non-crystalline In–Ga–Zn oxide with [In]:[Ga]:[Zn] = 2:1:2, O atom (bonded to 2 In, 1 Ga and 1 Zn; 2.58 Å from the defect) at an O vacancy holding two H (charge +2; as one H on metal and a hydroxyl; the missing O was bonded to 1 In, 1 Ga and 2 Zn; nearest metals Zn at 1.8 Å, Zn at 2.0 Å, Ga at 2.2 Å, In at 2.9 Å and Zn at 3.3 Å) by DFT (r2SCAN) (remark: not checked against measurements; a learned potential made the glass; without the cell's charged background, about 0.2 eV higher per unit of positive charge; with the core hole its sign may differ) → initial-state O 1s binding energy relative to the average for oxygen in the defect-free film 0.52 eV, initial-state O 1s core-level binding energy shift relative to the same atom in the defect-free structure 0.56 eV
a single Ir adatom at a close-packed step of W(110) by transition-state theory on RPBE with r2SCAN+rVV10's prefactor (remark: the same calculation in r2SCAN+rVV10 missed its lab check on barriers; the prefactor is assumed, and may be tenfold off) → interlayer mass-transport rate per path, exchange mechanism, downward, at 25 °C 1.2e-12 s⁻¹, interlayer mass-transport rate per path, exchange mechanism, downward, at 100 °C 7.6e-08 s⁻¹, interlayer mass-transport rate per path, exchange mechanism, downward, at 250 °C 0.023 s⁻¹, interlayer mass-transport rate per path, exchange mechanism, downward, at 400 °C 24 s⁻¹
amorphous indium-gallium oxide (1:1 In:Ga), Ga atom (bonded to 4 O; 2.54 Å from the defect) at an O vacancy (charge +2; the missing O was bonded to 2 In and 1 Ga; nearest metals In at 2.1 Å, Ga at 2.5 Å, In at 2.6 Å, In at 3.2 Å and In at 3.3 Å) by HSE06 on r2SCAN geometries (remark: such values missed their lab check; a learned potential made the glass; includes a lasting rearrangement of the glass) → ⁷¹Ga C_Q -13.2 MHz
diamond-cubic Ge, substitutional oxygen (OGe), neutral, O relaxed off-center, defect concentration 1 × 10²⁰ cm⁻³ by r2SCAN + T-matrix and Boltzmann transport (remark: this method missed its lab check; rough, as an atom is too loosely held to be harmonic; sensitive to a small gap between the defect's levels) → thermal conductivity (lattice part, 200 K) 29.5 W m⁻¹ K⁻¹, thermal conductivity (lattice part, 400 K) 19.0 W m⁻¹ K⁻¹, thermal conductivity (lattice part, 600 K) 14.4 W m⁻¹ K⁻¹
gaseous YBr2, name: yttrium dibromide by ωB97M-V//ωB97X-D3(BJ) → yttrium 5s content of the orbital containing the added electron in the relaxed negative ion 68 %, yttrium 4d content of the orbital containing the added electron in the relaxed negative ion 25 %, excess-electron orbital weight outside the occupied free-atom shells (relaxed anion) 7 %, √⟨r²⟩ of the excess-electron orbital at the anion's equilibrium structure 2.3 Å
reaction 3 Ir(CH2CHCH2)(CO)3(g) + 15 SiH2I2(g) → Ir3Si5(s) + 10 SiHI3(g) + 3 CH3CHCH2(g) + 9 CO(g) + 17/2 H2(g) by CCSD(T) with measured sublimation enthalpies and rev-vdW-DF2's formation energy of the solid → ΔH$_{rxn}$(298 K) -3.99 eV
the aqueous conversion of [Ti(OH)4(H2O)]⁻ (trigonal bipyramidal, doublet) to [Ti(OH)4]⁻ (tetrahedral, doublet), balanced by liquid water by LC-ωPBE-D3(BJ)/SMD//B3LYP-D4 with no outer waters (remark: not checked against measurements) → standard Gibbs energy change at 25 °C -1.2 kJ/mol
wurtzite GaN (No. 186), substitutional titanium impurity at the gallium site (TiGa), charge 0, spin 1/2, about Cs symmetry, nucleus: Ti with 4 N at 1.99 to 2.04 Å, part of the defect and with the most spin by hybrid DFT (HSE06) (remark: not checked against measurements) → ⁴⁷Ti quadrupolar coupling constant 45.3 MHz, EFG asymmetry parameter η 0.17